Simulation summary

formula; space group; case; theory; remark; result
isolated neutral Ni–W atom pair; -; state: lowest found, energy reference: free atoms; scalar-relativistic PBE0; not checked against measurements; "interaction energy (0.35 Å apart) 7386.7 eV; interaction energy (0.4 Å apart) 4971.1 eV; interaction energy (0.45 Å apart) 3461.9 eV; interaction energy (0.5 Å apart) 2478.3 eV; interaction energy (0.6 Å apart) 1324.8 eV; interaction energy (0.7 Å apart) 714.9 eV"
gas-phase reaction GaCl3(NH3) → GaCl3 + NH3; -; -; a collision-limit estimate on CCSD(T)//PBE0-D3(BJ); not checked against measurements; "log10 of an upper bound on the high-pressure rate constant in s⁻¹ (200 °C) 3.1; log10 of an upper bound on the high-pressure rate constant in s⁻¹ (300 °C) 5.5; log10 of an upper bound on the high-pressure rate constant in s⁻¹ (400 °C) 7.2"
clean Si(001)-2×1; -; band of the Si-H stretch of SiH bonded to three Si (one mode per cell) at the reacting site after the step Si2H6(g) → Si2H5* + H* (at the two atoms of one dimer (bare Si and bare Si)), 2.4 nm² cell; r2SCAN+rVV10; "not checked against measurements; this method's intensities are noisy on Si and Ge, and weak ones by twofold or more; the product may have lower forms"; infrared intensity (per cell, field normal to the surface) 8.8 km/mol
reconstructed fluorinated rutile TiO2(110) surface bearing both bridging and terminal F, with 1.7 HF adsorbed per nm²; -; 1.15 nm² surface cell; r2SCAN+rVV10; "a rebuilt layer, which a real surface needn't reach; from a provisional projection; sensitive to the slab's thickness"; "mean H-O ICOHP (added H bonded to 1 O) -9.59 eV; mean H-O bond order ICOBI (added H bonded to 1 O) 0.74"
Ge-H oxidation of Ge(GeH3)3-H (Ge cluster model) by CH3COOOH(aq); -; 3 additional explicit water molecules, 1 M etchant, single-step oxidation; ωB97M-V/C-PCM//B3LYP-D4; "this method missed its lab check; probably too high, as this functional overestimates saddles with a long O-O bond"; Gibbs energy of the transition state relative to the separated reactants (Ge-O forms, H-O forms, Ge-H breaks and O-O breaks, 25 °C) 137.2 kJ/mol
InGaZnO4 in the amorphous phase; -; "Zn atom (bonded to 5 O; 3.42 Å from the defect) at interstitial H (charge -1; as H on metal; nearest metals Zn at 1.7 Å, Zn at 1.7 Å, Ga at 2.8 Å, Zn at 3.4 Å and Ga at 3.5 Å)"; HSE06 on r2SCAN geometries; "such values missed their lab check; a learned potential made the glass; usually not the lowest form at this charge; includes a lasting rearrangement of the glass"; quadrupole coupling C_Q of ⁶⁷Zn -25.6 MHz
gas-phase ion-pair formation e⁻ + Hf(NMe2)2(OEt) → Hf(NMe2)2⁺ + OEt⁻ + e⁻; -; -; r2SCAN-D4//ωB97X-D3(BJ); not checked against measurements; thermochemical threshold energy at 0 K 9.07 eV
amorphous indium gallium zinc oxide with an atomic ratio of In:Ga:Zn = 3:1:2; -; O atom (bonded to 3 In and 1 Ga at 1.88 to 2.28 Å), pristine structure from quench run 1; r2SCAN with semicore states; "such values missed their lab check; a learned potential made the glass"; quadrupole coupling C_Q of ¹⁷O -2.95 MHz
Al/Co-terminated CoAl(110) with adsorbed CH3C(CH)NCCHN; -; -; rev-vdW-DF2; this method missed its lab check; formation energy (against CH4(g), NH3(g) and H2(g)) 5.50 eV
the reaction C2H5* → CH3CH* + H* on Rh(211); -; -; harmonic transition-state theory on rev-vdW-DF2; this method missed its lab check on barriers; "log10 of the forward rate constant in s⁻¹ (200 °C) 10.6; log10 of the forward rate constant in s⁻¹ (300 °C) 11.0; log10 of the forward rate constant in s⁻¹ (400 °C) 11.3; log10 of the backward rate constant in s⁻¹ (300 °C, per site at unit coverages) 8.3"
monoclinic Hf0.5Zr0.5O2 (P21/c); -; +1% biaxial strain relative to the polar phase's (011) plane, lowest-energy orientation for this phase, one Hf16Zr16O64 SQS cell; r2SCAN+rVV10; -; "mean Born effective charge of Hf 5.21 e; mean Born effective charge of Zr 5.27 e; mean Born effective charge of O -2.62 e"
a-HfO2 with a surface OH coverage of 6.7 per nm²; -; MoCl5 adsorbed, at a gas pressure of 10 Pa, in a 1.19 nm² simulation cell; transition-state theory on rev-vdW-DF2//r2SCAN+rVV10; "not checked against measurements; includes a rearrangement of the surface; one patch of a glass that a learned potential made"; log10 of the equilibrium fractional coverage by the intact molecule, ignoring reactions (250 °C) 0.0
C2H2(ads) → 2 CH(ads) on Mo5Si3(110) with Si termination; -; -; harmonic transition-state theory on RPBE//rev-vdW-DF2; -; "log10 of the forward rate constant in s⁻¹ (200 °C) -3.3; log10 of the forward rate constant in s⁻¹ (300 °C) -0.4; log10 of the forward rate constant in s⁻¹ (400 °C) 1.7; log10 of the backward rate constant in s⁻¹ (300 °C, per site at unit coverages) 0.0; log10 of the reaction probability per collision from the gas (300 °C) -0.4"
OH(ads) layer on ZrSi2(021) (Si-term., c < a < b); -; surface cell area 0.92 nm²; RPBE//rev-vdW-DF2; "not checked against measurements; lies above a mixture of thinner and denser layers in rev-vdW-DF2"; mean formation energy per adsorbate (6.6 per nm², against H2O(g) and H2(g)) -0.76 eV
clean (110) surface of tungsten; -; inhibitor layer of acetone (bound by acetone → C3H5O* + ½ H2), 1.48 nm² supercell; rev-vdW-DF2//r2SCAN+rVV10; r2SCAN+rVV10 missed its lab check on layers' densities and losses; saturation coverage (until sites run out or further molecules gain over 1.9 eV less than the first) 4.7 molecules per nm²
O(2×2)/Ru(0001) surface with hcp-site O at 1/4 ML coverage; -; O atom (bonded to Ru) of intact adsorbed RuO4, adsorbed at an areal density of 0.99/nm²; RPBE ΔSCF on r2SCAN+rVV10 geometries; "not checked against measurements; partly dissociated, with a bond stretched by over 18%; at best metastable, as a reacted form is lower"; core-level O 1s binding-energy shift (relative to O bonded to Ru in gaseous RuO4, after adding the adsorbate-free surface's work function) -4.39 eV
the aqueous cleavage of the Si-F bond of SiH2(SiH3)-F (a cluster model of silicon after a halogen's etch) by OH⁻; -; 3 further explicit waters, etchant at 1 mol/L, associative path; LC-ωPBE-D3(BJ)/SMD//B3LYP-D4; "this method missed its lab check; no saddle was found, so a constrained structure stands in for it; in ωB97M-V/SMD it lies below a neighboring minimum, so is no barrier from that side"; Gibbs energy of the first transition state relative to the separated reactants (Si-O forms and H transfer, 25 °C) 33.6 kJ/mol
N_O in amorphous In-Ga-Zn-O (In:Ga:Zn = 1:1:4); -; O position with first-shell Ga at 1.84, 1.88 Å and Zn at 2.02, 2.25 Å in the undefected host, EF at the CB minimum, (1/2)N2 and (1/2)O2 as energy references; DD-PBE0; "a learned potential made the glass; not checked against measurements, and a related check on crystals missed; a single hole may be bound too weakly; one site in one model"; formation energy (charge 0) 4.66 eV
gas-phase dissociative electron attachment e⁻ + Co(EtCp)H → CoH + EtCp⁻; -; -; B2GP-PLYP-D3(BJ)//ωB97X-D3(BJ); "not checked against measurements; spin-contaminated; an electronic state is unsure"; thermochemical threshold energy at 0 K 1.96 eV
monoclinic ZrO2; P21/c; H_i-N_O complex, charge +2, at a 3-fold site of O, C1 symmetry, local vibrational mode: the highest of 3, mainly a stretch of N-H; HSE06 at r2SCAN's lattice; -; harmonic wavenumber 3440 cm-1
the reaction SiHF3* → SiF3* + H* on Si/Ti-terminated C54-TiSi2(131) (axes a < b < c); -; -; rev-vdW-DF2; "this method missed its lab check; no saddle, as the path falls straight to the products"; "energy of the proposed path's top above the adsorbed reactant 0.07 eV; energy of the proposed path's top relative to the gas-phase reactant -1.20 eV"
H2S on fluorinated α-Al2O3(0001) with 15.3 bridging F/nm²; -; 0.73 intact molecules per nm²; RPBE-D3//r2SCAN+rVV10; not checked against measurements; adsorption energy (negative if bound) -0.17 eV
cleavage of the Si–N bond in the silicon nitride model cluster Si(NH2)2F-NHSiH3 by aqueous OH⁻ in the presence of N(CH3)4⁺; -; 3 additional explicit water molecules, 1 M preassociated etchant, associative pathway; r2SCAN-D4/SMD//B3LYP-D4; this method missed its lab check; "Gibbs energy of the reactant complex relative to the separated reactants (25 °C) 21.7 kJ/mol; Gibbs energy of the first transition state relative to the separated reactants (Si-O forms and H transfer, 25 °C) 41.6 kJ/mol; Gibbs energy of the first intermediate relative to the separated reactants (adduct, 25 °C) -12.2 kJ/mol; Gibbs energy of the second transition state relative to the separated reactants (H transfer, 25 °C) 23.2 kJ/mol; Gibbs energy of the second intermediate relative to the separated reactants (adduct, 25 °C) 24.2 kJ/mol; Gibbs energy of the product complex relative to the separated reactants (25 °C) -36.7 kJ/mol"
1H-NbS2 monolayer, free-standing, with one top-side S point vacancy and one Rh atom; -; adsorption geometry, approach from the underside; rev-vdW-DF2; the same calculation in r2SCAN+rVV10 missed its lab check; height above the sheet's mid-plane -1.98 Å
cubic Mo; Im-3m; molybdenum vacancy at a coherent twin boundary with (112) as the twin plane; PBEsol on r2SCAN geometries; "not checked against measurements; the reference site may not be converged"; "segregation energy (on the site nearest the fault plane, negative if bound) 0.182 eV; segregation energy (on the lowest site near the fault, negative if bound) -0.343 eV"
amorphous Si3N4, surface groups: 4.3 NH2/nm² + 4.3 NH/nm²; -; "reaction N-H* + Ru(EtCp)2 → N-Ru(EtCp)* + EtCpH (Ru(EtCp)2 = bis(ethylcyclopentadienyl)ruthenium) at a full inhibitor layer of acetylacetone (enol) (bound by Hacac + NH2* → C5H7O2* + NH3; 3.4 per nm²), 1.16 nm² supercell"; HSE06-D3(BJ)//r2SCAN+rVV10; "not checked against measurements; from a constrained structure, not a true saddle; its edge-sharing tetrahedra may be unusually reactive; one patch of a glass that a learned potential made; the slab has a lower form"; "transition-state energy (relative to the separated reactants) 5.98 eV; activation barrier (from the adsorbed state) 6.75 eV; shift of the transition-state energy by the inhibitor (inhibited less uninhibited surface, each at its best site) 4.30 eV"
Zn+Zr co-substituted rocksalt GaN (cation-site fractions: 8.33% Zn, 8.33% Zr); -; cell and ions relaxed to zero stress, single Ga40Zn4Zr4N48 SQS cell; r2SCAN+rVV10; -; "effective coordination number of N 5.9; mean bond length of N 2.125 Å"
CH2NC adsorbed on N-terminated ε-TaN(10-11); -; -; RPBE//rev-vdW-DF2; the same calculation in rev-vdW-DF2 missed its lab check; formation energy (against CH4(g), NH3(g) and H2(g)) 2.78 eV
4H-SiC(0001), with one H on each top Si atom; -; "reaction Si-H* + Si2Cl6 → Si-Si(SiCl3)Cl2* + HCl (ligand exchange on a hydrogen-ended surface; SiCl3 = trichlorosilyl), 0.98 nm² supercell"; RPBE//r2SCAN+rVV10; "not checked against measurements; on the hexagonally stacked one of this polytype's two terraces"; "activation barrier (from the adsorbed state) 4.10 eV; transition-state energy (relative to the separated reactants) 4.34 eV; reverse barrier (from the adsorbed products) 2.26 eV; overall barrier (largest rise from any state to a later one, desorption included) 4.34 eV"
gaseous PtOF2; -; name: difluorooxoplatinum; binary-encounter-Bethe (BEB) theory on Hartree-Fock orbitals with an ωB97M-V threshold; "not checked against measurements; Hartree-Fock's electronic state may differ from DFT's"; "peak total electron-impact ionization cross section 7.54 Å²; electron energy at the peak of the ionization cross section 110 eV"
HF-aided reaction of Si(NHSiH3)2F-NHSiH3 (SiN cluster model) with liquid water to break the Si-N bond; -; 3 added explicit waters, c(etchant) = 1 mol/L, along the associative path; ωB97M-V/SMD//B3LYP-D4; "this method missed its lab check; the change with temperature is unreliable; ωB97M-V's Si-N barriers are far below those from measured etch rates"; "Gibbs energy barrier at 80 °C (largest rise from the reactants or any minimum reached first, even off the path) 70.5 kJ/mol; log10 of the Eyring rate per bond in s⁻¹ (80 °C, 1 mol/L of etchant) 2.4"
homogeneous gas-phase silylation step SiH2Cl2 + Si2H6 → SiH3SiHCl2 + SiH4; -; -; ωB97X-D3(BJ); -; "Si-Si distance (new bond in the first product) 2.32 Å; Si-Si Mayer bond order (new bond in the first product) 0.93; Hirshfeld charge on the Si at the reaction site in the first product 0.26 e; Si-H distance (new bond in the second product) 1.48 Å; Si-H Mayer bond order (new bond in the second product) 0.96; Hirshfeld charge on the Si in the second product 0.29 e"